First-principles data

Calculations on antipolar orthorhombic (Pbca) Hf0.5Zr0.5O2 with Mg on 6.25% of the cation sites and W on 6.25% of the cation sites (stress-free, one quasi-random Hf14Zr14Mg2W2O64 cell) with r2SCAN+rVV10 yield an average Bader charge of Mg of 1.78 e, an average Bader charge of Hf of 2.73 e, an average Bader charge of Zr of 2.69 e, an average Bader charge of W of 3.15 e and an average Bader charge of O of -1.34 e.
With r2SCAN+rVV10, we obtain for a 5-atom magnesium cluster supported on bare β-Si3N4(0001) (most stable cluster geometry obtained, surface reaction not included) (remark: this method missed its lab check; the surface is metastable, as it has a lower form; the flat form isn't level) an E_f/atom, referenced to the bulk metal of -1.42 eV, a per-atom atomisation energy of the adsorbed cluster into gas-phase atoms, leaving the clean slab of 3.24 eV and a fragmentation energy into adsorbed clusters of 3 and 2 atoms of -1.15 eV.
Calculations on extra O atom at an interstitial site near the amorphous ZrO2/amorphous Al2O3 interface (4.3 Å into amorphous ZrO2 from interface 1, bonded to 1 O + 2 Zr at charge +2 and to 3 Zr at charge -2) with hybrid DFT (HSE06) (remark: one site in one model; includes a wider rearrangement of the stack; the defect moves or rebonds away from this site; its depth differs with its charge; this method missed its lab check; includes rebonding) yield a ΔQ between the relaxed geometries of charge states +2 and 0 of 19.1 amu^½ Å.
Calculations on CHF3 on the bare Y2O3(111) surface, bixbyite structure (0.52 intact molecules per nm²) with rev-vdW-DF2//r2SCAN+rVV10 (remark: not checked against measurements) yield a binding energy to the surface (negative if bound) of -0.62 eV.
Calculations on one N2 molecule in MgSiO3 (amorphous) (at the bottleneck of one simulation cell, centered 1.95 Å from the nearest atom of the unperturbed glass, shortest guest–host contact N···O 2.28 Å) with r2SCAN+rVV10 (remark: not checked against measurements; a learned potential made the glass; bonds of the glass change; a lower path may be missing) yield a permeation energy barrier ΔE_perm (top of the easiest pathway through the glass, with the free gas as zero) of 2.66 eV, a migration energy Em (deepest site to the peak of the lowest-barrier path across the glass) of 2.38 eV and a zero-point vibrational energy correction to the permeation barrier height of 0.07 eV.
Calculations on the recoil ejection of F from the surface of rearranged form of fluorinated β-Ga2O3(010), with terminal F and bridging F (F recoil perpendicular to and away from the surface, site 0.31 Å below the outermost atom, 2 F–Ga surface bonds, cell area 1.37 nm², 0 K) with r2SCAN molecular dynamics (remark: not checked against measurements) yield an estimated outward kinetic energy of the ejected F atom after a recoil of 6.866 eV of 0.32 eV and an estimated outward kinetic energy of the ejected F atom after a recoil of 9.17 eV of 2.62 eV.
With hybrid DFT (HSE06), we obtain for the C-Ca pair (CN–CaAl) in 2H-AlN (charge +1, spin 1/2, about Cs symmetry, nucleus: Al with 3 N at 1.87 Å and 1 C at 1.97 Å, 3.3 Å from the atom with the most spin) (remark: this charge is never the stable one) an aluminum-27 nuclear quadrupole coupling eQV_zz/h of 4.09 MHz, a nuclear quadrupole coupling asymmetry η of 0.43, a spin-up minus spin-down electron count in the atom's Voronoi cell of 0.001 electrons, a s-orbital spin population in the atom's PAW sphere of 0.001 electrons, a PAW-sphere p spin population of the atom of -0.002 electrons and an atomic d spin population ρd (PAW sphere) of -0.002 electrons.
Calculations on RuO4 adsorbed on bare GaN(10-10) (coverage 1.01 per nm², reacted: split into RuO3 (on Ga and N) and O (on Ga), 1 Ru-O bond opened) with HSE06-D3//r2SCAN+rVV10 (remark: not checked against measurements; other products may be lower) yield a ΔE_ads, reactive, from the gas phase (exothermic < 0) of -2.73 eV.